{"compound": "PtSbSe", "space_group": "P3m1", "system": "121Sb Mössbauer spectrum", "method": "DFT-r2SCAN", "isomer shift (IS) at the Sb site relative to InSb [mm/s]": -1.92, "Sb Mössbauer quadrupole coupling constant e²qQ [mm/s]": -3.41, "electric field gradient Vzz at Sb [×10²¹ V/m²]": 7.77, "asymmetry parameter of the electric field gradient at Sb": 0.00}
{"compound": "Zr5Sb3O", "space_group": "P63/mcm", "system": "121Sb Mössbauer parameters", "method": "DFT-r2SCAN", "isomer shift (IS) at the Sb site relative to InSb [mm/s]": 1.98, "Sb Mössbauer quadrupole coupling constant e²qQ [mm/s]": 6.35, "electric field gradient Vzz at Sb [×10²¹ V/m²]": 14.5, "asymmetry parameter of the electric field gradient at Sb": 0.99}
{"compound": "Li4FeSbO6", "space_group": "C2", "system": "121Sb Mössbauer parameters", "method": "DFT-r2SCAN", "isomer shift (IS) at the Sb site relative to InSb [mm/s]": 7.93, "Sb Mössbauer quadrupole coupling constant e²qQ [mm/s]": 0.71, "electric field gradient Vzz at Sb [×10²¹ V/m²]": -1.62, "asymmetry parameter of the electric field gradient at Sb": 0.65}
{"compound": "Ho5PdSb2", "space_group": "Pnma", "system": "121Sb Mössbauer parameters", "method": "r2SCAN+rVV10", "isomer shift (IS) at the Sb site relative to InSb [mm/s]": 1.80, "Sb Mössbauer quadrupole coupling constant e²qQ [mm/s]": 2.45, "electric field gradient Vzz at Sb [×10²¹ V/m²]": -5.59, "asymmetry parameter of the electric field gradient at Sb": 0.80}
{"compound": "Sc7SbS5", "space_group": "Cmcm", "system": "121Sb Mössbauer spectrum", "method": "DFT-r2SCAN", "isomer shift (IS) at the Sb site relative to InSb [mm/s]": 1.78, "Sb Mössbauer quadrupole coupling constant e²qQ [mm/s]": 4.83, "electric field gradient Vzz at Sb [×10²¹ V/m²]": -11.0, "asymmetry parameter of the electric field gradient at Sb": 0.71}
{"compound": "Y4SiCSb", "space_group": "Cmcm", "system": "121Sb Mössbauer parameters", "method": "DFT-r2SCAN", "isomer shift (IS) at the Sb site relative to InSb [mm/s]": 1.80, "Sb Mössbauer quadrupole coupling constant e²qQ [mm/s]": 4.39, "electric field gradient Vzz at Sb [×10²¹ V/m²]": -10.0, "asymmetry parameter of the electric field gradient at Sb": 0.13}
{"compound": "ordered AlSb0.5P0.5", "space_group": "P-4m2", "system": "121Sb Mössbauer parameters", "method": "r2SCAN+rVV10", "isomer shift (IS) at the Sb site relative to InSb [mm/s]": 1.72, "Sb Mössbauer quadrupole coupling constant e²qQ [mm/s]": -2.59, "electric field gradient Vzz at Sb [×10²¹ V/m²]": 5.90, "asymmetry parameter of the electric field gradient at Sb": 0.00}
{"compound": "Pt9SnSb2", "space_group": "P2/m", "system": "121Sb Mössbauer spectrum", "method": "DFT-r2SCAN", "isomer shift (IS) at the Sb site relative to InSb [mm/s]": 0.24, "Sb Mössbauer quadrupole coupling constant e²qQ [mm/s]": -1.68, "electric field gradient Vzz at Sb [×10²¹ V/m²]": 3.82, "asymmetry parameter of the electric field gradient at Sb": 0.85}